Computed values

formula  system  functional  remark  Al 2p3/2 core-electron binding energy (CEBE) from the adsorbate-free substrate's vacuum level on a scale anchored to one measured line [eV]
amorphous Al2O3 bearing 7.2 fluorine atoms per square nanometer  surface Al atom (bonded to 3 O and F, and to F of the adsorbate; 3.0 Å below the adsorbate-free surface's top heavy atom) beside reacted HF (split into F (on Al) and H (on O)), at a coverage of 0.90/nm²  r²SCAN ΔSCF on r²SCAN+rVV10 geometries  its lab check passed, but had no case like this; one small patch, and a learned potential made the glass; the surface is metastable, as it has a lower form; its calibration, in a metal, may not carry over; other products may be lower  81.57